{"formula": "LaPdYZn", "sg": "Amm2", "xc": "r2SCAN", "E_form [eV per atom]": -0.57}
{"formula": "Ge3PPd4Sr2", "sg": "P-4m2", "xc": "r2SCAN", "E_form [eV per atom]": -0.74}
{"formula": "K2O12TaTe3", "sg": "R-3m", "xc": "r2SCAN", "E_form [eV per atom]": -1.67}
{"formula": "Y8SnAs3Te4", "sg": "R-3m", "xc": "r2SCAN+rVV10", "E_form [eV per atom]": -1.65}